LDA run on ordered Sn0.25Ge0.125Si0.625 (R3m) (remark: doubtful: it includes the strain energy of another functional's geometry) finished: heat of formation = 0.12 eV/atom
r²SCAN+SOC run on MnLa2O2 (I4/mmm) (remark: not the ground state) finished: DOS near EF (about ±0.2 eV) = 0.554 states/eV per atom, largest single-site spin moment (m_max) = 4.416 μ_B, largest magnitude of the atomic orbital moment μL = 0.004 μ_B
PBEsol run on Ba2ZrSnO6 (Fm-3m) (remark: doubtful: two programs disagree under PBEsol) finished: lowest zone-centre optic mode frequency (negative when imaginary) = 34.88 cm^-1
r2SCAN run on Fr2AsOCl4F (I4mm), -0.8% [001] uniaxial strain (remark: without LO-TO splitting) finished: top zone-centre optical mode = 854 cm^-1
HSE06 run on La3BiS3 (C2/m) finished: computed minimum direct band gap = 1.526 eV
HSE06 run on Ga4CdP4Te (R3m) finished: computed minimum direct band gap = 0.735 eV
r2SCAN run on ordered Mg0.25Hg0.75O (Cmcm) finished: average electron effective mass = 0.30 m0
PET-OMat-S (machine-learned potential) run on Cd7S3SeTe3 (R3m) finished: elastic constant C44 = 12.70 GPa, Hill-averaged Poisson ratio = 0.341, longitudinal wave velocity of the polycrystalline aggregate = 3.453 km s⁻¹, polycrystalline transverse sound velocity = 1.698 km s⁻¹, elastic-constant Debye temperature TD = 181.0 K
r2SCAN run on Ca6NiPd2In3 (Cmmm) finished: V/N = 24.5 Å³ per atom
MACE-MPA-0 (machine-learned potential) run on Ga3MgO (Pm-3m) (remark: doubtful: the cell is unstable against strain in DFT) finished: longitudinal wave velocity of the polycrystalline aggregate = 4.035 km s⁻¹, polycrystalline transverse sound velocity = 1.607 km s⁻¹, elastic-constant Debye temperature TD = 211.2 K
PBEsol run on TlSrBr3 (R3c) finished: K0 = 20 GPa
r2SCAN run on V6NiPt (Pm-3), on the lattice of Ta6NiPt finished: DOS near EF (about ±0.2 eV) = 1.623 states/eV per atom
HSE06 run on Mo3CrZrHf (R3m) finished: heat of formation = 0.09 eV/atom
r2SCAN run on MgSrC2O6 (R-3), under biaxial strain of +1% in the (0001) plane finished: V/N = 11.6 Å³ per atom
PBEsol run on IrRuYSi2 (I-4m2) finished: V/N = 16.2 Å³ per atom
HSE06 run on Fe3Cd2Si (R-3m), under biaxial strain of +2.4% in the (0001) plane finished: computed band-gap energy = 0.00 eV
HSE06 run on Ir2Mn (Cmmm) finished: net spin moment = 1.09 Bohr magnetons per atom
PBEsol run on Ag3In2GaTe6 (C2) finished: shear modulus (VRH average) = 14.37 GPa, isotropic Young's modulus in the Voigt–Reuss–Hill (VRH) scheme = 39.04 GPa, maximum zone-centre phonon frequency ω_max of the modelled cell = 200.1 cm^-1, ΔE_mix vs. P-4m2 AgGaTe2 and P-4m2 AgInTe2 = -0.685 meV atom⁻¹, Hill-averaged Poisson ratio = 0.358, longitudinal wave velocity of the polycrystalline aggregate = 3.288 km s⁻¹
PET-OMAD-S (machine-learned potential) run on PbHg3S4 (P-43m) finished: V/N = 27.5 Å³ per atom
LDA run on MgCN2 (magnesium carbodiimide) (R-3m), (0001)-plane biaxial strain: +2.25%, cell clamped out of plane finished: computed band-gap energy = 3.67 eV
PBEsol run on Ga2Rh2Ge (P-3m1) finished: V/N = 15.4 Å³ per atom
HSE06 run on FeLiF6 (P312) (remark: without LO-TO splitting) finished: top zone-centre optical mode = 688 cm^-1
PBEsol+SOC run on Ni5Nb (Cmmm) finished: DOS near EF (about ±0.2 eV) = 0.833 states/eV per atom
LDA run on SnCs2Cl4I2 (I4/mmm) finished: maximum zone-centre phonon frequency ω_max of the modelled cell = 286.2 cm^-1
rVV10 run on SiSe2 (silicon(IV) selenide) (P-3m1) finished: maximum zone-centre phonon frequency ω_max of the modelled cell = 435.7 cm^-1
HSE06 run on Ti3RuCN (Amm2) finished: DOS near EF (about ±0.2 eV) = 0.485 states/eV per atom
HSE06 run on ordered In0.25Ga0.5Al0.25Sb0.5As0.5 (Cm), -2% [001] uniaxial strain finished: lowest zone-centre optic mode frequency (negative when imaginary) = 50.16 cm^-1
rVV10 run on AgNCS (P21/m) finished: heat of formation = 0.18 eV/atom [expt.: AgNCS (thiocyanate, C2/c): formation enthalpy 21 kcal/mol (298 K)]
PBEsol on HSE06 bands with spin–orbit coupling run on AlN (aluminium nitride) finished: basal-plane hole mobility at 300 K = 27.81 cm²/Vs, hole mobility along the c axis at 300 K = 163.8 cm²/Vs, μp (∥ strained plane, avg., 300 K) = 95.78 cm²/Vs, μh (300 K, perpendicular to the strained plane) = 27.81 cm²/Vs [expt.: hole mobility 14 cm²/(V s) (298 K), hole mobility 14 cm²/(V s) (wurtzite, 300 K, intrinsic)]
mBEEF run on LaRh3Ga2 (P6/mmm) finished: V/N = 17.3 Å³ per atom
HSE12s run on GaVF6 (R-3), under biaxial strain of +1.5% in the (0001) plane finished: computed band-gap energy = 4.96 eV
r2SCAN run on VTa2SiC4 (P3m1), at the lattice parameters of Ta2NbSiC4 finished: average nearest-neighbor distance = 2.004 Å, V-site bond length averaged over the 4 nearest neighbours = 2.015 Å